First-principles data

We ran a collision-limit estimate on ωB97M(2)//PBE0-D3(BJ) on the gas-phase reaction AsBr3 → AsBr2 + Br (remark: not checked against measurements) and found that its upper limit of log10 k∞ (k∞ in s⁻¹) at 200 °C is -10.1, its upper limit of log10 k∞ (k∞ in s⁻¹) at 300 °C is -5.4 and its upper limit of log10 k∞ (k∞ in s⁻¹) at 400 °C is -2.1. We ran optB88-vdW//rev-vdW-DF2 on Al(CH3CH(CH2)CH3)F2 fragment on the aluminum-terminated Al3Ti(110) surface (remark: the same calculation in rev-vdW-DF2 missed its lab check) and found that its ΔE_ads (negative for stable adsorption) is -2.05 eV and its E_f (vs. Al(s), CH4(g), HF(g), H2(g)) is -2.46 eV.